low-density amorphous InGaZnO₄ (5.24 g/cm³), O atom (bonded to 2 Ga and 1 Zn; 2.51 Å from the defect) at interstitial H (charge -1; as a hydroxyl; nearest metals Ga at 2.5 Å, Ga at 2.7 Å, In at 2.7 Å, Ga at 3.3 Å and Zn at 3.3 Å) by r²SCAN (remark: such values missed their lab check; a learned potential made the glass; metals trap two of the electrons, and in HSE06 such forms are almost never as stable as charge +1; includes a lasting rearrangement of the glass) → nuclear quadrupole coupling constant C_Q of ¹⁷O 6.39 MHz, asymmetry parameter η of the electric field gradient tensor 0.07